{"formula": "monoclinic hafnium oxide", "case": "H interstitial next to Nb on the Hf site, charge +1, spin 1/2, about C1 symmetry, nucleus: O with 1 Nb at 2.09 Å and 3 Hf at 2.15 to 2.25 Å, 2.09 Å from the atom with the most spin", "xc": "PBEsol on HSE06 geometries", "¹⁷O hyperfine coupling (Axx + Ayy + Azz)/3 [MHz]": 0.91, "anisotropic ¹⁷O hyperfine coupling constant b (A∥ = a + 2b) [MHz]": -6.77, "¹⁷O CQ [MHz]": -1.29, "Voronoi atomic spin population ρ [electrons]": 0.055}